We ran r2SCAN+rVV10 on the (011) surface of Mg22SnTe24 (P1) (remark: may be polar) and found that its surface energy is 0.47 J/m2. When the (103) surface plane of BeTi<sub>3</sub>Ge<sub>4</sub>Sb<sub>2</sub> (P4/nmm) is calculated with r²SCAN, the surface energy is 1.03 J/m2. We ran r²SCAN on the (112) surface plane of CoAcSi<sub>3</sub> (I4mm) (treated as non-magnetic) and found that its surface energy is 1.13 J/m2. When the (101) surface plane of ZrPbBa<sub>3</sub>O<sub>7</sub> (I4mm) is calculated with r²SCAN, the surface energy is 0.95 J/m2.